DFT results

[r²SCAN] low-density amorphous InGaZnO4 (4.75 g/cm³), O atom (neighbours Ga at 1.90 Å (which has 4 O), In at 2.10 Å (4 O), In at 2.11 Å (4 O); 2.5 Å from the defect) at an O vacancy holding one H (charge +1; as H on metal; the missing O was bonded to 2 In and 1 Ga; nearest metals Ga at 1.9 Å, In at 2.1 Å, In at 2.5 Å, Ga at 3.3 Å and In at 3.7 Å) (remark: such values missed their lab check; a learned potential made the glass): ¹⁷O NMR quadrupolar coupling parameter C_Q = 5.76 MHz, quadrupole asymmetry parameter η = 0.22
[r2SCAN + Landauer transport] bcc Mo(110)/melt-quenched W5Si3/bcc Mo(110) junction with a W5Si3 thickness of about 10 Å, mean of 3 small samples, listed from the bottom up, close-packed rows parallel (remark: this method missed its lab check on sharp joins of pure metals; a learned potential made the glass; the film is partly ordered): RA product = 2.87 fΩ m²
[rev-vdW-DF2//r2SCAN+rVV10] Si(100)-(2×1):H with one H on each dimer atom, etch step H2O2(g) → H2O (near the surface, with no covalent bond to it) + O (on the site's own Si and its neighbour Si), with the surface's Si-Si (the named bond) parted (the first reaction of H2O2 near the Si-Si dimer bond of (*Si)2(*SiH)Si(OH)), surface area of 1.18 nm² per cell (remark: r2SCAN+rVV10 missed its lab check on barriers; another bond may react more easily): activation energy from the adsorbed state = 0.50 eV, transition state energy with respect to the separated reactants = 0.13 eV, transition-state energy relative to the final state, ETS − EFS = 5.56 eV
[PBE0-D3(BJ)//ωB97X-D3(BJ)] gas-phase dissociative electron attachment e⁻ + RhMeCl2 → RhMeCl + Cl⁻ (remark: not checked against measurements; a ground state's spin is unsure): thermochemical threshold at 0 K = -0.48 eV
[rev-vdW-DF2] BH2I* → BHI* + H* on Mo(321) (remark: this method missed its lab check): reaction barrier measured from the adsorbed reactant = 0.65 eV, transition-state energy relative to the gas-phase reactant = -2.69 eV
[ωB97M-V//ωB97X-D3(BJ)] gas-phase reaction CF3SH⁻ (weakly bound complex) → CF3S + H⁻, parent molecule: trifluoromethanethiol (remark: not checked against measurements): reaction energy for dissociation at 0 K = 3.85 eV
[BEEF-vdW on rescaled rev-vdW-DF2 geometries] Pt in place of one Rh atom 2.2 Å below the stepped Rh(211) surface (remark: the same calculation in rev-vdW-DF2 missed its lab check on pure metals): E_f(Pt_Rh) with respect to solid Pt and Rh = -0.03 eV, segregation energy E_seg with respect to the same type of site at a depth of 4.5 Å (negative if this site is favoured) = 0.01 eV
[rev-vdW-DF2] oxygen incorporated substitutionally at one site in the highest atomic plane of the stepped iridium (211) surface, oxygen relaxes away from the ideal site: height of O relative to the top atomic plane of the clean surface = 0.95 angstrom, shift of O from its lattice site = 2.15 angstrom, closest oxygen–iridium contact distance = 1.90 angstrom, net Bader charge of O = -0.70 e, largest atomic displacement in the host lattice = 0.12 angstrom
[LAK on r2SCAN geometries] amorphous In2O3, In atom (bonded to 5 O at 2.04 to 2.36 Å), pristine, quenched model 3 (remark: such values missed their lab check, which had only other elements; a learned potential made the glass): C_Q (e²qQ/h) of ¹¹⁵In = 84 MHz
[rev-vdW-DF2 on r2SCAN+rVV10 geometries] a-SiO2, one H2 molecule, most stable site in a single supercell, center 3.06 Å from the nearest unperturbed host atom, shortest guest–host distance d(H–O) = 2.78 Å (remark: not checked against measurements; a learned potential made the glass): incorporation energy relative to the isolated gas species (negative if bound) = -0.14 eV
[optB88-vdW//rev-vdW-DF2] splitting of adsorbed H2 into 2 hydrogen adatoms on the (0001) surface of ruthenium precovered with 1.3 ethylcyclopentadienyl ligands per square nanometer, in-plane cell area 1.59 nm² (remark: not checked against measurements; an adsorbed state may be short-lived): energy change of the surface reaction, each species adsorbed on its own = -0.60 eV
[rev-vdW-DF2] Si on Mo's site in free-standing monolayer MoSi2N4: favored charge state with the Fermi energy at the gap centre = -1 e
[r2SCAN on HSE06 geometries] beta-silicon nitride [P63/m], (C_N–P_Si) defect complex, charge +1, spin 1/2, on the N site with 3 Si at a mean 1.73 Å, about Cs symmetry, nucleus: Si with 4 N at 1.72 to 1.78 Å, 4.28 Å from the atom with the most spin, mean of 2 alike (remark: the isotropic part lacks core polarization): isotropic HFCC of ²⁹Si = -2.02 MHz, ²⁹Si anisotropic HFCC A_aniso (A∥ = A_iso + 2A_aniso) = -0.48 MHz
[r2SCAN-D4//PBE0-D3(BJ)] gas-phase reaction GeEt4 + H2O → GeEt3(OH) + C2H6 (remark: not checked against measurements): heat of reaction at 298 K (ΔH, negative if exothermic) = -58.1 kJ/mol
[HSE] wurtzite gallium nitride [P63mc], As_Ga, charge +1, spin 1/2, about C3v symmetry, nucleus: As with 4 N at 1.91 to 2.16 Å, part of the defect, 2.16 Å from the atom with the most spin (remark: this charge is never the stable one; the isotropic part lacks core polarization; in a test radical the isotropic part was over 25% off the all-electron value): ⁷⁵As isotropic hfcc = 4373 MHz, ⁷⁵As anisotropic HFCC (A∥ − A_iso)/2 = 18.0 MHz
[ωB97M-V without VV10//ωB97X-D3(BJ)] gaseous POCl3, name: phosphoryl chloride (remark: not checked against measurements): isotropic static electronic polarizability = 9.97 Å^3
[ωB97M(2) with measured sublimation enthalpies] the reaction Ni(CO)4(g) → Ni(s) + 4 CO(g) (remark: the same calculation in ωB97M-V missed its lab check): heat of reaction at 298 K (ΔH) = 4.01 eV
[RPBE//rev-vdW-DF2] MoSi2(s) formation via MoI4(g) + 6 SiH2I2(g) → MoSi2(s) + 4 SiI4(g) + 6 H2(g) (remark: this method missed its lab check, putting depositions too far uphill): reaction energy without zero-point or thermal corrections = -2.20 eV, Gibbs reaction energy at 200 °C, all gases at 1 bar each = -3.07 eV, Gibbs reaction energy at 300 °C, all gases at 1 bar each = -3.22 eV, Gibbs reaction energy at 400 °C, all gases at 1 bar each = -3.38 eV
[optB88-vdW//rev-vdW-DF2] reaction AlH3(N(CH3)3)* → AlH2(N(CH3)3)* + H* on Al/Sc-terminated Al3Sc(111) precovered with 6.9 Cl per nm², in-plane cell area 1.16 nm² (remark: the same calculation in rev-vdW-DF2 missed its lab check on clean surfaces' barriers): transition-state energy relative to the gas-phase reactant = -1.00 eV
[HISS] monoclinic HfO2 [P21/c], interstitial C, net spin 1 μB at charge +3 and 0 μB at charge +2, in a metastable form at charge +2 (remark: one charge is never the lowest (negative U); such values missed their lab check): emission linewidth at 0 K for electron capture by the +3 charge state = 0.63 eV
[HSE06 (partly with r2SCAN force constants) + T-matrix and Boltzmann transport] ZB gallium arsenide, H_i, charge state +1, free-carrier scattering neglected (remark: the same calculation in r2SCAN missed its lab check on dopants that give free carriers; the defect's scattering is probably a little low; from a small supercell, whose images affect the defect strongly; rough, as an atom is too loosely held to be harmonic): defect density threshold for 10% suppression of κph at T = 300 K = 9.9e+18 per cm³, defect density threshold for 50% suppression of κph at T = 300 K = 1.9e+20 per cm³
[transition-state theory on rev-vdW-DF2//r2SCAN+rVV10] hydroxylated monoclinic ZrO2(-111) with 4.5 bridging OH nm⁻², reaction Mo(CO)6 → MoC6O6* (in which its C bonds to the surface's O), surface cell area 1.33 nm², p = 10 Pa (remark: this method missed its lab check on sticking probabilities; the product can fall back, so it assumes a further step that takes 1 s; with estimated vibrations): log10 of the site-normalized net reaction rate in s⁻¹ at 150 °C, with competing channels neglected = -10.2, log10 of the site-normalized net reaction rate in s⁻¹ at 250 °C, with competing channels neglected = -10.9, log10 of the site-normalized net reaction rate in s⁻¹ at 350 °C, with competing channels neglected = -11.3, log10 of the site-normalized net reaction rate in s⁻¹ at 450 °C, with competing channels neglected = -11.6
[r²SCAN] aluminum [Fm-3m], under (110)[1-10] shear, all other stress components relaxed (remark: past the first instability in r2SCAN): d_min(Al–Al) at peak stress (neighbor pairs of the unstrained lattice) = 2.73 angstrom, largest separation of initially neighboring aluminum atoms at the highest stress reached = 3.00 angstrom
[r²SCAN] boron carbide [Cm], Fe_i: nearest-neighbour Fe–B distance, charge state +1 = 2.01 angstrom, nearest-neighbour Fe–B distance, charge state 0 = 1.94 angstrom, nearest-neighbour Fe–B distance, charge state -1 = 1.91 angstrom, nearest-neighbour Fe–B distance, charge state -2 = 1.94 angstrom